{"compound": "AgIrBa2C", "space_group": "P4/mmm", "method": "MACE-MPA-0 (machine-learned potential)", "Voigt–Reuss–Hill shear modulus [GPa]": 22.83, "VRH-averaged elastic modulus E [GPa]": 59.59, "elastic modulus C11 [GPa]": 82.78, "elastic modulus C12 [GPa]": 19.58, "elastic modulus C13 [GPa]": 16.21, "elastic modulus C33 [GPa]": 231.6}